Computed values

AlN(10-10) with one OH on each surface Al atom and one H on each surface N atom, O atom (bonded to Mo; one of 2 alike) of intact adsorbed MoO2Cl2, surface coverage 1.08 nm⁻² by r2SCAN+rVV10 (remark: the surface is metastable, as it has a lower form) -> bond length O-Mo 1.68 Å, height above the adsorbate-free surface's top heavy atom 2.8 Å